Simulation summary

Task: estimate the HSE06 hybrid DFT result for N on O's site next to interstitial H in bixbyite In2O3 (Ia-3) (charge +1, spin 1/2, about C1 symmetry, nucleus: In with 5 O at 2.15 to 2.23 Å and 1 N at 2.19 Å, 2.19 Å from the atom with the most spin) (remark: this charge is never the stable one; the sign means little, as η is near 1).
Answer: NQCC of ¹¹⁵In 122 MHz and quadrupolar asymmetry parameter η_Q 0.94

Q: What does ωB97X-D3(BJ) give for gaseous S3⁺ (doublet, rearranged, cation of: trisulfur)?
A: The min. signed Hirshfeld charge on one S atom is 0.23 e, the Hirshfeld charge of the most positive sulfur atom is 0.39 e, the lowest integrated spin density on a single S atom (Hirshfeld partitioning) is 0.00 and the maximum Hirshfeld spin population on a single S atom is 0.50.

Q: What does r2SCAN meta-GGA give for the F–B complex (FO–BSi) in alpha-quartz silica (charge 0, C1 symmetry, local vibrational mode: the 5th highest of 5, in a phonon gap) (remark: its lab check passed, but had no case like this; may lie within the host's longitudinal optical band)?
A: The harmonic wavenumber ν̃ is 904 cm-1 and the harmonic LVM frequency for ¹⁰B instead of ¹¹B at the defect B site is 911 cm-1.

Q: What does LAK + Boltzmann transport with a constant mean free path give for Ag₂LaSi₂ (I4/mmm, No. 139) (r2SCAN structure) (remark: the same calculation in r2SCAN missed its lab check)?
A: The apparent carrier concentration from the magnitude of the mean Hall coefficient at 295 K is 1.75 ×10²² cm⁻³ and the Hall mobility per nm of mean free path at 295 K is 1.71 cm2/V·s.

Q: What does RPBE give for Ag in fcc Cu: grain-boundary diffusion, Σ9 (221)[11̄0] symmetric tilt (remark: the same calculation in r2SCAN missed its lab check; may depend on the cell's width)?
A: The Ag–V pair migration energy along [11̄0] (Cu sites) is 0.62 eV.

Task: estimate the transition-state theory on rev-vdW-DF2//r2SCAN+rVV10 result for the reaction [C5H6O2]H* + Ti(NMe2)4 → [C5H6O2]Ti(NMe2)3* + HNMe2 (Ti(NMe2)4 = tetrakis(dimethylamido)titanium) at a full inhibitor layer of acetylacetone (enol) (bound by Hacac → C5H7O2* + ½ H2; 2.5 per nm²), less one molecule per cell, on clean Ru(0001) (1.57 nm² cell, gas at 10 Pa) (remark: not checked against measurements; with estimated vibrations).
Answer: log10(net TOF / s⁻¹) at 150 °C, without competing reactions 3.4, log10(net TOF / s⁻¹) at 250 °C, without competing reactions 1.5 and log10(net TOF / s⁻¹) at 350 °C, without competing reactions 0.2

Q: What does ωB97M(2)//PBE0-D3(BJ) give for the gas-phase reaction WO2Et2 → WO2HEt + C2H4 (remark: not checked against measurements)?
A: The reaction enthalpy change, ΔH_rxn (298 K) is 129.3 kJ mol⁻¹.

Task: estimate the transition-state theory on HSE06-D3(BJ)//r2SCAN+rVV10 result for the reaction N-H* + RuO4 → N-RuO3(OH)* on AlN(0001), with NH2 on three in four of the top Al atoms and NH3 on the rest (1.00 nm² cell, gas at 10 Pa) (remark: r2SCAN+rVV10 missed its lab check on sticking probabilities; its electronic state is in doubt; the polar slab has an unscreened field; the product can fall back, so it assumes a further step that takes 1 s).
Answer: log10(net TOF / s⁻¹) at 150 °C, without competing reactions -26.0, log10(net TOF / s⁻¹) at 250 °C, without competing reactions -23.5, log10(net TOF / s⁻¹) at 350 °C, without competing reactions -21.8 and log10(net TOF / s⁻¹) at 450 °C, without competing reactions -20.6

Q: What does r2SCAN meta-GGA give for an O atom (bonded to 2 Ga and 1 Zn; 3.57 Å from the defect) at an O vacancy (charge 0; the missing O was bonded to 1 Ga and 2 Zn; nearest metals Ga at 1.5 Å, Zn at 1.7 Å, Zn at 1.9 Å, Ga at 2.7 Å and Ga at 2.7 Å) in a-InGaZnO₄ model prepared by cooling at 270 K/ps (remark: such values missed their lab check; a learned potential made the glass; includes a lasting rearrangement of the glass)?
A: The ¹⁷O quadrupolar coupling constant C_Q is 5.76 MHz and the η_Q is 0.19.

Q: What does DFT-LDA give for La/F co-substituted rutile TiO₂ (1 Ti-site La and 1 O-site F per 8 f.u.) (lowest arrangement found, stress-free, space group P1, the ideal rutile cell's axes a ≤ b) (remark: the same calculation in r2SCAN+rVV10 missed its lab check; the rutile cell is partly reconstructed; the cell is polar, so this may be a frozen ferroelectric's response; undoped rutile TiO2 comes out much too soft)?
A: The frequency of the soft mode polarized along a is 223 cm-1, the frequency of the soft mode polarized along b is 226 cm-1, the soft-mode frequency along the c axis is 123 cm-1, the proportion of the ionic dielectric response along a arising from the soft phonon is 0.19, the b-axis soft-mode contribution normalized to the b-axis ionic dielectric constant is 0.14 and the soft-mode share of the c-axis lattice permittivity is 0.13.

Task: estimate the DD-PBE0 result for chlorine substituting for oxygen in amorphous indium gallium zinc oxide (In:Ga:Zn = 1:1:2) (at an O site originally bonded to Zn at 1.94 Å, Zn at 2.00 Å, In at 2.12 Å, Ga at 2.14 Å, Fermi level at the conduction band minimum, against ½Cl2 and ½O2) (remark: a learned potential made the glass; not checked against measurements; one site in one model; includes a lasting rearrangement of the glass).
Answer: defect formation energy, q = -1 2.87 eV

Task: estimate the rev-vdW-DF2 result for substitutional O on one Si site 4.5 Å below the Si-terminated CoSi₂(111) surface (O relaxes off the site) (remark: this method missed its lab check on pure metals; the thin clean slab is slightly more stable with its upper planes slid; in this small cell a structure with slid planes lies lower; reference state: in this small cell a structure with slid planes lies lower).
Answer: segregation energy ΔE_seg referenced to a like site 6.1 Å beneath the surface (negative values favour this site) -0.02 eV

Q: What does LAK give for Heusler ScPd2In (Fm-3m) (r2SCAN structure) (remark: the lattice has imaginary phonons at 295 K in one or more functionals)?
A: The areal ballistic conductance for transport normal to the (001) plane is 0.694 ×10¹⁵ S/m², the areal ballistic conductance for transport normal to the (110) plane is 0.755 ×10¹⁵ S/m² and the areal ballistic conductance for transport normal to the (111) plane is 0.805 ×10¹⁵ S/m².

Task: estimate the LAK on r2SCAN geometries result for an O atom (bonded to 2 Ga; to 1 In and 2 Ga without the defect; 3.16 Å from the defect) at an O vacancy holding two H (charge 0; as two H on metals; the missing O was bonded to 1 In and 2 Ga; nearest metals Ga at 1.9 Å, In at 2.4 Å, In at 3.1 Å, Ga at 3.3 Å and Ga at 3.4 Å) in non-crystalline In-Ga oxide of metal composition In:Ga = 1:2 (remark: such values missed their lab check; a learned potential made the glass; includes a lasting rearrangement of the glass).
Answer: ¹⁷O quadrupolar coupling constant C_Q -4.36 MHz

Task: estimate the r2SCAN meta-GGA result for W on Si's site in Mo3Si (Pm-3n) (remark: not checked against measurements).
Answer: relative formation energy of W (most stable site = 0) under extreme Mo-rich conditions, at which a native defect forms at no energy cost 0.00 eV, relative formation energy of W (most stable site = 0) under extreme Si-rich conditions, at which a native defect forms at no energy cost 3.52 eV and E_f − E_f,min for W sites at mid-range chemical potentials 1.57 eV

Q: What does HSE06 on r2SCAN geometries give for an O atom (neighbours Ga at 1.80 Å (which has 3 O), Ga at 1.89 Å (4 O), Zn at 2.13 Å (4 O); 2.6 Å from the defect) at an O vacancy (charge +1; the missing O was bonded to 1 Ga and 3 Zn; nearest metals Ga at 1.8 Å, Zn at 1.9 Å, Zn at 2.1 Å, Zn at 2.6 Å and Ga at 3.1 Å) in amorphous In-Ga-Zn oxide (In:Ga:Zn = 1:3:6) (remark: not checked against measurements; a learned potential made the glass; this form is never the stable one in HSE06)?
A: The A_iso(¹⁷O) is -101 MHz, the ¹⁷O HFC tensor principal value of least magnitude is -85.0 MHz, the ¹⁷O HFC tensor principal value of intermediate magnitude is -86.0 MHz and the ¹⁷O hyperfine coupling A_zz (largest-magnitude principal value) is -132 MHz.